Calculated properties

Compound & Symmetry & Case & Theory & Nearest-neighbor B-As distance (charge state 0) [angstrom] & off-centre displacement of the B atom at charge 0 [angstrom] \\
\hline
ordered AlSb$_{0.125}$As$_{0.875}$ & F-43m & substitutional boron on the aluminum site, ordered-alloy host, Wyckoff position 16e, coordinated by 3 As and 1 Sb (mean bond length 2.49 Å) & HSE06 & 2.17 & 0.03 \\